Relaxed structures from a DFT study of the aqueous oxidation of the Ge-Ge bond of Ge(OH)2F-GeH3 (a cluster model of germanium) by peracetic acid; 3 further explicit waters, multistep oxidation

They can include metastable forms and fragments. Learned potentials proposed many of the starting structures.

The reactants' complex (2 C, 1 F, 2 Ge, 15 H and 8 O atoms, singlet), relaxed in B3LYP-D4 in a continuum of water:
28
pbc="F F F"
O -1.673 1.267 0.507
Ge -1.422 0.728 -1.186
O 0.336 0.747 -1.538
F -1.925 2.186 -2.105
Ge -2.747 -1.234 -1.774
O -1.321 -0.58 2.317
O 0.109 -0.557 2.318
C 0.661 -1.336 1.361
C 2.156 -1.276 1.424
O 0.005 -1.975 0.563
O -0.089 3.262 1.316
O 2.046 2.162 0.046
O 1.133 -1.817 -2.005
H -1.101 2.037 0.799
H 0.67 -0.161 -1.77
H -3.941 -0.728 -2.592
H -3.186 -1.877 -0.454
H -1.841 -2.156 -2.595
H -1.53 0.139 1.634
H 2.543 -2.303 1.491
H 2.511 -0.678 2.271
H 2.515 -0.837 0.48
H 0.766 2.919 0.95
H 0.014 3.235 2.28
H 2.539 1.539 0.599
H 1.472 1.597 -0.529
H 0.531 -2.195 -2.666
H 0.77 -2.111 -1.143

The products' complex (2 C, 1 F, 2 Ge, 15 H and 8 O atoms, singlet), relaxed in B3LYP-D4 in a continuum of water:
28
pbc="F F F"
O -2.922 0.764 -1.624
Ge -1.849 0.117 -0.346
O -1.601 0.9 1.252
F -3.242 -0.856 0.326
Ge 0.26 -1.631 -2.086
O -0.867 -1.358 -0.659
O -0.395 1.247 -1.203
C 0.667 1.741 -0.659
C 1.647 2.374 -1.608
O 0.878 1.711 0.574
O 0.196 -2.121 1.566
O 2.187 -0.51 1.627
O -1.448 -1.006 3.179
H -2.431 1.384 -2.187
H -0.697 1.302 1.243
H -0.4 -0.998 -3.316
H 1.61 -0.996 -1.731
H 0.337 -3.161 -2.166
H -0.442 -1.746 2.285
H 1.165 3.236 -2.097
H 2.55 2.706 -1.082
H 1.909 1.654 -2.398
H -0.247 -1.894 0.671
H 1.811 0.315 1.244
H 2.906 -0.767 1.03
H 1.035 -1.524 1.599
H -1.584 -0.224 2.583
H -1.032 -0.657 3.982

The products' complex (2 C, 1 F, 2 Ge, 15 H and 8 O atoms, singlet), relaxed in B3LYP-D4 in a continuum of water:
28
pbc="F F F"
O -2.443 0.287 -0.995
Ge -2.071 -0.992 0.163
O -1.478 -2.5 -0.513
F -3.65 -1.413 0.82
Ge -1.024 1.118 2.424
O -1.06 -0.477 1.501
O 1.901 1.183 -0.283
C 0.85 1.596 -0.944
C 0.542 3.053 -0.778
O 0.173 0.852 -1.667
O 0.497 -1.803 -2.212
O 1.158 -2.034 1.985
O 2.445 -1.326 -0.312
H -1.605 0.656 -1.359
H -0.759 -2.331 -1.182
H -1.61 2.186 1.494
H -1.871 0.886 3.681
H 0.464 1.316 2.726
H 0.883 -2.963 2.015
H 0.68 3.359 0.268
H -0.478 3.272 -1.116
H 1.256 3.626 -1.393
H 0.403 -0.821 -2.138
H 0.467 -2.015 -3.157
H 2.018 -1.653 0.522
H 0.324 -1.525 1.848
H 1.903 -1.707 -1.036
H 2.084 0.17 -0.363

An intermediate (2 C, 1 F, 2 Ge, 15 H and 8 O atoms, singlet), relaxed in B3LYP-D4 in a continuum of water:
28
pbc="F F F"
O -0.808 1.352 1.949
Ge 0.067 -0.221 1.64
O -1.003 -1.518 0.921
F -0.394 -0.814 3.383
Ge 2.464 -0.566 1.945
O 0.249 0.563 -0.238
O 1.007 -0.38 -1.004
C 1.959 0.204 -1.766
C 2.767 -0.841 -2.478
O 2.123 1.403 -1.831
O -1.907 1.002 -1.5
O -2.865 2.312 0.476
O -2.718 -1.394 -1.146
H -2.124 2.019 1.072
H -1.302 -2.11 1.63
H 2.771 -2.049 1.682
H 3.256 0.322 0.975
H 2.81 -0.21 3.4
H -3.624 -1.478 -0.811
H 2.954 -0.509 -3.508
H 3.736 -0.923 -1.959
H 2.273 -1.82 -2.47
H -1.063 1.383 2.885
H -2.344 0.072 -1.445
H -2.784 3.277 0.412
H -2.388 1.586 -0.805
H -0.984 0.846 -1.055
H -2.127 -1.509 -0.353

An intermediate (2 C, 1 F, 2 Ge, 15 H and 8 O atoms, singlet), relaxed in B3LYP-D4 in a continuum of water:
28
pbc="F F F"
O -2.363 -1.635 0.487
Ge -1.457 -0.083 0.359
O -0.302 -0.925 1.868
F -2.38 0.386 -1.193
Ge -1.802 2.023 1.535
O 0.179 -0.301 -0.586
O 0.282 0.543 -1.736
C 1.089 1.607 -1.532
C 1.174 2.445 -2.771
O 1.643 1.843 -0.477
O 0.782 -2.931 -1.251
O 0.466 -3.424 1.419
O 1.844 0.627 2.032
H -3.052 -1.658 -0.196
H -0.031 -1.883 1.721
H -3.309 2.161 1.799
H -1.005 2.013 2.845
H -1.313 3.131 0.592
H 0.541 -0.399 2.001
H 2.231 2.673 -2.969
H 0.718 1.95 -3.637
H 0.649 3.393 -2.571
H 0.075 -3.289 -1.81
H 0.551 -1.983 -1.128
H -0.252 -4.053 1.583
H 0.564 -3.387 0.434
H 1.793 1.009 1.127
H 2.685 0.146 2.055

An intermediate (2 C, 1 F, 2 Ge, 15 H and 8 O atoms, singlet), relaxed in B3LYP-D4 in a continuum of water:
28
pbc="F F F"
O 0.543 1.04 -0.18
Ge -0.506 -0.759 -0.104
O -1.481 -0.054 -1.512
F -1.784 -2.071 0.212
Ge 1.261 -2.148 -1.09
O 0.258 -1.026 1.724
O -0.468 -0.398 2.792
C -1.479 0.328 2.36
C -2.26 1.009 3.423
O -1.724 0.406 1.15
O -0.151 -0.075 -3.873
O 2.517 0.609 1.606
O 1.539 1.603 -2.564
H 0.911 1.264 -1.091
H -2.318 -0.539 -1.59
H 0.668 -2.867 -2.317
H 1.751 -3.2 -0.078
H 2.444 -1.27 -1.532
H 0.99 1.023 -3.154
H -1.854 0.793 4.418
H -2.239 2.092 3.227
H -3.305 0.67 3.354
H 1.322 1.022 0.438
H -0.684 -0.142 -3.037
H 2.569 1.224 2.354
H 1.897 -0.094 1.894
H 0.244 -0.952 -3.988
H 1.341 2.51 -2.841
